monoclinic zirconia (space group P21/c), S-on-O substitution, charge -1, spin 1/2, on the O site with 3 Zr at a mean 2.09 Å, about C1 symmetry, nucleus: Zr with 7 O at 2.03 to 2.32 Å, 4.0 Å from the atom with the most spin | r2SCAN on HSE06 geometries (remark: hardly checked against measurements for such a metal; the orbital term is left out, and may be large; the isotropic part lacks core polarization; in a test radical the isotropic part was over 25% off the all-electron value) | ⁹¹Zr anisotropic hyperfine coupling constant b (A∥ = a + 2b) 0.99 MHz
HZO (space group Pc), C-on-O substitution next to a Sc-on-Hf substitution, polar orthorhombic phase, Hf and Zr in alternate (001) planes, charge +2, spin 1/2, on the O site with 1 Hf and 2 Zr at a mean 2.11 Å, about C1 symmetry, nucleus: Zr with 6 O at 2.02 to 2.35 Å and 1 C at 2.22 Å, 2.22 Å from the atom with the most spin | PBEsol on HSE06 geometries (remark: the isotropic part lacks core polarization) | ⁹¹Zr anisotropic hyperfine coupling constant b (A∥ = a + 2b) -11.4 MHz
zircon (ZrSiO4), Al-on-Si substitution next to a vacancy on the O sublattice, charge +2, spin 1/2, about C1 symmetry, nucleus: Zr with 8 O at 2.13 to 2.32 Å, 4.73 Å from the atom with the most spin | HSE (remark: the isotropic part lacks core polarization) | ⁹¹Zr anisotropic hyperfine coupling constant b (A∥ = a + 2b) -0.37 MHz
monoclinic hafnium oxide, S-on-O substitution next to a Zr-on-Hf substitution, charge +1, spin 1/2, on the O site with 3 Hf at a mean 2.08 Å, about C1 symmetry, nucleus: Zr with 6 O at 2.04 to 2.23 Å and 1 S at 2.89 Å, part of the defect, 2.89 Å from the atom with the most spin | r2SCAN on HSE06 geometries (remark: this charge is never the stable one; the isotropic part lacks core polarization; in a test radical the isotropic part was over 25% off the all-electron value) | ⁹¹Zr anisotropic hyperfine coupling constant b (A∥ = a + 2b) -3.05 MHz